Within PBE0-D3(BJ) on r2SCAN+rVV10 geometries, the reaction B-C + HF → B-F + H-C of one molecule with one B-C bond in a-SiBCN containing 8 at.% H (Si$_{28}$B$_{24}$N$_{54}$C$_8$H$_{10}$ cell) (one bond picked for low TS energy, r = 1.59 Å, attacked B coordination: 2 N + 1 C, leaving C coordination: 3 B + 1 Si (99°, 116°, 126° to the bond)) (remark: the same calculation in r2SCAN+rVV10 missed its lab check on reaction energies; the glass is a bond-switching model; this glass's gap and easiest reactions may be those of defects) is found to have a reaction energy (from the free gas and the empty glass, negative if favourable) of -2.00 eV.
the reaction Ru(PhEt)(chd)* → Ru(cyclo[C(CHCH3)CHCHCHCHCH])(chd)* + H* on Ru(0001) precovered with 7.5 O per nm² (1.59 nm² cell, PhEt: ethylbenzene, chd: 1,3-cyclohexadiene) was studied in RPBE//rev-vdW-DF2 (remark: any barrier to entering the layer is left out), where its energy of the transition state relative to the gas-phase reactant equals 1.51 eV.
Within HISS, N on O's site in amorphous In-Ga-Zn oxide (In:Ga:Zn = 3:2:1) (at an O site originally bonded to In at 2.08 Å, In at 2.13 Å, In at 2.27 Å) (remark: a learned potential made the glass; not checked against measurements, and a related check on crystals missed; one site in one model) is found to have a transition level below conduction band (+1/-1) of 1.07 eV and a transition level above valence band (+1/-1) of 2.25 eV.
Within PBE0-D3(BJ)//ωB97X-D3(BJ), the gas-phase EI fragmentation pathway ZrCl$_3$(NH$_2$) + e⁻ → ZrCl$_2$(NH$_2$) + Cl⁺ + 2e⁻ (remark: not checked against measurements) is found to have a thermochemical threshold energy at 0 K of 17.90 eV.
Within r2SCAN on HSE06 geometries, the F–C complex (F$_\text{O}$–C$_\text{O}$) in monoclinic HfO$_2$ (charge 0, spin 1/2, on the O site with 4 Hf at a mean 2.20 Å and the O site with 3 Hf at a mean 2.08 Å, about C1 symmetry, nucleus: C with 4 Hf at 2.18 to 2.24 Å, part of the defect and with the most spin) (remark: this charge is never the stable one; in a test radical the isotropic part was over 25% off the all-electron value) is found to have an isotropic ¹³C hyperfine coupling a of 70.7 MHz and an axial ¹³C hyperfine coupling b (A∥ = a + 2b) of 59.1 MHz.
a SrTiO$_3$/LaAlO$_3$ superlattice (perovskite structure, (111) orientation) (2 and 2 cation planes in turn, stress-free, space group R3, pseudocubic axes a ≤ b ≤ c) was studied in PBEsol on r2SCAN+rVV10 geometries (remark: not checked against measurements; functionals give different space groups), where its mean Born effective charge of O along a equals -2.73 e, its mean Born effective charge of O along b equals -2.73 e and its mean Born effective charge of O along c equals -2.73 e.
the gas-phase dissociative electron attachment e⁻ + IrMe2 → IrMe + CH3⁻ was studied in r2SCAN-D4//ωB97X-D3(BJ) (remark: not checked against measurements), where its thermochemical threshold energy at 0 K equals 2.73 eV.
Within ωB97M-V//ωB97X-D3(BJ), the gas-phase ligand exchange Ni(CH2CHCH2)Cp + AlCl3 → NiCpCl + Al(CH2CHCH2)Cl2 (remark: not checked against measurements; spin-contaminated) is found to have a transition-state enthalpy at 298 K (relative to the separated reactants, singlet path, step 1 of 2) of -34.4 kJ/mol.
Within PBEsol ΔSCF on r2SCAN+rVV10 geometries, a Cl atom (in Cl2H2NZr; bonded to Zr; one of 2 alike) of the adsorbed product of the step O-ZrCl3* + NH3 → O-ZrCl2(NH2)* + HCl (earlier: ZrCl4 binds at O-H and loses Cl as HCl) on OH-terminated α-cristobalite SiO$_2$(101) bearing 4.9 single Si–OH groups per square nanometer (adsorbate coverage of 0.61 per nm²) (remark: its lab check passed, but had no case like this; the product may have lower forms) is found to have a core-level Cl 2p3/2 binding energy (from the vacuum level of the adsorbate-free surface, calibrated to one measured line) of 204.72 eV.
Within rev-vdW-DF2//r2SCAN+rVV10, the removal of one surface atom as Ag(g) on I adsorbed on clean Ag(111), coverage 10.4 nm⁻² (periodic surface cell, 0.86 nm² in area) (remark: not checked against measurements; a rebuilt layer, which a real surface needn't reach; an upper bound) is found to have a removal energy (at the easiest site found, with any ligands taken from the surface) of 2.78 eV.
A Ga atom (bonded to 4 O; 3.86 Å from the defect) at an O vacancy (charge 0; the missing O was bonded to 2 In and 1 Zn; nearest metals Zn at 1.6 Å, In at 1.9 Å, In at 1.9 Å, Ga at 3.3 Å and Zn at 3.6 Å) in amorphous InGaZnO4 (cooled at 3 K/ps) was studied in r²SCAN (remark: not checked against measurements; a learned potential made the glass; with the core hole its sign may differ), where its initial-state Ga 1s binding-energy shift (relative to its element's mean in the defect-free film) equals 0.01 eV and its initial-state Ga 1s binding-energy shift (relative to the same atom without the defect) equals 0.01 eV.
gaseous SeHEt⁻ (doublet, in loosely held pieces, anion of: ethylhydridoselenium) was studied in ωB97X-D3(BJ) (remark: the ion is at best metastable), where its Hirshfeld charge on the Se atom equals -0.82 e and its Hirshfeld spin population on the Se atom equals 0.00.
Within PBEsol on rescaled r2SCAN geometries, the substitutional Al-S pair (both on Cu sites) in Cu (Fm-3m, no. 225) (cell with 108 lattice sites, actual separation 2.83 Å, nominal site separation 2.53 Å, 4 mutual host neighbours) (remark: the same calculation in r2SCAN missed its lab check on indium's pairs in Cu and Ag) is found to have a binding energy (positive if they attract) of -0.074 eV.
Within GGA-PBEsol, t-phase Hf$_{0.5}$Zr$_{0.5}$O$_2$ (P42/nmc) with 6.25% Ba (cation-site basis) and 3.12% compensating O vacancies (O-site basis) (on a (111) polar-phase template at +2% epitaxial strain, in its own energetically favored orientation, one Hf$_{15}$Zr$_{15}$Ba$_2$O$_{62}$ quasirandom configuration) (remark: not checked against measurements; the tetragonal cell is distorted, and is tetragonal only on average) is found to have a mean optical permittivity of 5.22.
Within a collision-limit estimate on r2SCAN-D4//PBE0-D3(BJ), the gas-phase reaction SiMe3I → SiMe2I + Me (remark: not checked against measurements) is found to have a log10 of an upper bound on the high-pressure rate constant in s⁻¹ (200 °C) of -19.4, a log10 of an upper bound on the high-pressure rate constant in s⁻¹ (300 °C) of -12.7 and a log10 of an upper bound on the high-pressure rate constant in s⁻¹ (400 °C) of -8.0.
an isolated system of one neutral boron atom and one neutral argon atom (lowest-energy electronic solution found, vs. two non-interacting atoms) was studied in scalar-relativistic PBE0 (remark: not checked against measurements), where its interaction energy (1.3 Å apart) equals 7.714 eV, its interaction energy (1.4 Å apart) equals 5.240 eV, its interaction energy (1.5 Å apart) equals 3.673 eV, its interaction energy (1.6 Å apart) equals 2.646 eV, its interaction energy (1.8 Å apart) equals 1.443 eV and its interaction energy (2 Å apart) equals 0.797 eV.